DFT results

| crystal | system | theory | remark | result |
|---|---|---|---|---|
| a free-standing (-111) film of 10 cation layers cut from monoclinic (P21/c) Hf0.5Zr0.5O2 | Hf and Zr in alternate planes, bare | one-shot HSE06 on r2SCAN+rVV10 orbitals and geometries | not checked against measurements | surface formation energy (mean of both faces) 1.08 J/m^2; E$_{rel}$ (reference: bulk monoclinic P21/c) 148.0 meV per cation |
| freestanding (110)-oriented monoclinic ZrO$_{2}$ (P21/c) thin film with a thickness of 8 cation layers | with 2 × (O replaced by 2 F) on each face per 39 Å² cell | LDA on r2SCAN+rVV10 geometries | not checked against measurements | surface formation energy (mean of both faces, relative to the crystal and free HF and H2O at 0 K) -0.32 J/m^2; relative energy ΔE with the bulk m-phase (P21/c) and isolated HF and H$_{2}$O at 0 K as reference states -95.6 meV per cation; oxygen-to-fluorine substitution energy of the bare film per O replaced by 2 F (reactant HF, byproduct H$_{2}$O, negative if favorable) -2.263 eV; unsigned vacuum potential jump ΔV$_{vac}$ between opposite faces 0.00 eV |
| freestanding (-111)-oriented monoclinic HfO$_{2}$ (P21/c) thin film with a thickness of 2 cation layers | with 4 H2O taken up on each face per 44 Å² cell | one-shot HSE06 on r2SCAN+rVV10 orbitals and geometries | the same calculation in r2SCAN+rVV10 missed its lab check | surface formation energy (mean of both faces, relative to the crystal and free H2O at 0 K) -0.30 J/m^2; average adsorption energy E$_{ads}$ per H$_{2}$O molecule, referenced to the clean slab (negative if favourable) -0.950 eV |